Computed values

DFT-PBEsol predicts that a (100) slab of CoPd3 (I4/mmm) (film thickness 3.8 Å) has a net magnetic moment μ of 0.82 μB per atom.
DFT (r2SCAN) predicts that a (110) slab of CrMnRuSb (F-43m) (film thickness 6.5 Å) has a net magnetic moment μ of 2.00 μB per atom.
r²SCAN+D3(BJ)-ATM predicts that a (100) slab of La3Cu2Sn2 (Immm) (film thickness 10.9 Å) has a net magnetic moment μ of 0.16 μB per atom.
DFT-PBEsol predicts that MnFePd4Al8 (P2/m) has a net magnetic moment μ of 0.14 μB per atom.
hybrid DFT (HSE06) gives WC-type vanadium carbide a net magnetic moment μ of 0.45 μB per atom.
rMS-RPBEl gives CoNi3Mn4 (Im-3m) a net magnetic moment μ of 2.35 μB per atom.
DFT-PBEsol gives Ru4FeAl5 (P4/mmm) a net magnetic moment μ of 0.10 μB per atom.
DFT-PBEsol predicts that RhCo (P4/mmm) has a net magnetic moment μ of 0.77 μB per atom.
hybrid DFT (HSE06) gives MnPd2Pt2Zn3 (Pmmm) a net magnetic moment μ of 0.61 μB per atom.
r²SCAN+rVV10 gives Zr5Ti3Co2Ag6 (I4mm) a net magnetic moment μ of 0.31 μB per atom.
DFT (r2SCAN) gives the (110) surface of HfFePtAl (F-43m) (4.4 Å film) a net magnetic moment μ of 0.37 μB per atom.
DFT-PBEsol predicts that a (010) slab of MoInO4 (Cmmm) (film thickness 6.8 Å) (remark: doubtful: the cell isn't fully relaxed) has a net magnetic moment μ of 0.11 μB per atom.
DFT (r2SCAN) gives a (110) slab of CoPt4Zn (P4/mmm) (film thickness 3.9 Å) a net magnetic moment μ of 0.51 μB per atom.
vdW-DF2 predicts that a (001) slab of Ni8Te (I4/mmm) (film thickness 7.2 Å) has a net magnetic moment μ of 0.36 μB per atom.
SOGGA predicts that MgZr3Co3Ru (Cm) has a net magnetic moment μ of 0.15 μB per atom.
DFT (r2SCAN) predicts that a (10-10) slab of Rb2PuCl6 (P-3m1) (film thickness 18.8 Å) has a net magnetic moment μ of 0.44 μB per atom.